AgAuGa2O4 in R-3m by hybrid DFT (HSE06) -> calculated least direct gap 2.64 eV, density 8.76 g/cm³, energy above competing phases 16 meV/atom
Ni3Fe3Se5S3 in Cm by DFT (r2SCAN) -> net moment 0.01 μB/atom